Computed values

[r2SCAN on r2SCAN+rVV10 geometries] Ru(0001)-(2×2) with 0.25 ML of O in hcp sites, Co atom (in C12H9Co2O6; bonded to 5 C) of reacted dicobalt hexacarbonyl tert-butylacetylene (split into C12H9Co2O6 (on O and Ru) and H (on Ru)), θ = 0.57 nm⁻² (remark: other products may be lower): ground-state q_Bader(Co) = 0.59 e, Q_Bader of Co (final state, incl. core-hole charge) = 0.44 e, ΔN_Bader of the adsorbate (core-hole state minus ground state, overestimates charge transfer) = 0.92
[r2SCAN] additional Co atom in organosilicate glass (SiCOH) with a 25% fraction of CH2 bridging groups, net charge 0, mean of the cells (remark: the glass is a bond-switching model): q_Bader(Co) at the starting point of migration = 0.95 e, total spin magnetic moment at the initial NEB endpoint = 3 μB, nearest-neighbor distance of Co in the initial state of migration = 1.57 Å, strain energy of the amorphous host at the initial state of the hop = 4.94 eV
[r2SCAN] ZrSi2 (Cmcm, no. 63), point defect Co_Si, most favorable crystallographically distinct site: partial charge on cobalt from Bader analysis = -0.95 e, Co site moment, m(Co) = 1.11 μB, Ω_rel = -0.1 Å³, d_min(Co-Si) = 2.22 Å, d_min(Co-Zr) = 2.76 Å
[r2SCAN on r2SCAN+rVV10 geometries] bare Co(0001), surface Co atom (bonded to 9 Co, and to Hf of the adsorbate; 0.2 Å below the adsorbate-free surface's top heavy atom) beside intact adsorbed HfI4, coverage 1.19 per nm²: ground-state q_Bader(Co) = -0.36 e, Q_Bader of Co (final state, incl. core-hole charge) = -0.38 e, site-resolved Co spin moment in the electronic ground state = 1.37 μB, Co local magnetic moment (spin part, with core hole) = 0.20 μB